PBEsol gives Na2RhO2F (P-3m1) a shear modulus (Hill average) of 58.49 GPa, a Young's modulus (Hill average) of 146.9 GPa, an elastic constant C11 of 216.4 GPa, an elastic constant C12 of 66.64 GPa and an elastic constant C13 of 55.73 GPa. r2SCAN+SOC gives FeAuNi (I4mm) a density of states within about 0.2 eV of the Fermi level of 0.812 states/eV per atom, a largest spin moment on one atom of 3.130 μB and a largest orbital moment on one atom, in size of 0.057 μB.